Calculated properties

r2SCAN run on K2B2Se7 (space group C2/c) finished: volumetric mass density = 3.66 g/cm3, energy relative to competing phases = -28 meV atom⁻¹, cohesive energy per atom = 3.50 eV per atom
r2SCAN+rVV10 run on CsLaMgTe3 (space group Cmcm) finished: volumetric mass density = 4.73 g/cm3, energy relative to competing phases = 8 meV atom⁻¹, cohesive energy per atom = 3.91 eV per atom
r2SCAN+U run on Sr16FeCr7Sb8O48 (space group I4/m, tetragonal) finished: maximum local moment m_max = 4.01 Bohr magnetons, magnetization = 0.09 T, energy gain of the FM state over the most stable alternative spin configuration = -3 meV per magnetic atom
r2SCAN run on iron boride (Fe3B4) (space group Immm, orthorhombic) finished: V/N = 7.7 Å³/atom
r2SCAN run on WNi6Zn (space group Cmmm) (remark: the magnetic order is undecided) finished: maximum local moment m_max = 0.37 Bohr magnetons, magnetization = 0.09 T, absolute value of the spin polarization at EF = 35 %, energy gain of the FM state over the most stable alternative spin configuration = 0.0 meV per magnetic atom
a hydrogen-like model (on r2SCAN+rVV10's band mass) run on Bi2Ge2S5 (space group P-3m1, trigonal), sulfur monovacancy (remark: a hydrogen-like estimate) finished: HSE06 energy separation between the deepest anion vacancy level and the nearer band edge = 0.00 eV, donor level below the CBM (HSE06) = 0.00 eV
r2SCAN run on cobalt nickel silicide (Co7NiSi16) (space group Fm-3m, cubic), interstitial hydrogen atom finished: H binding energy (one added atom) = -0.96 eV, partial atomic volume of a single added H atom = 2.6 Å^3, M_tot(host cell + one H atom) − M_tot(host cell) = 0.00 Bohr magnetons
r2SCAN run on Sr4Ti5Si4O22 (space group C2/m), (010) surface finished: surface energy γ = 1.28 J/m2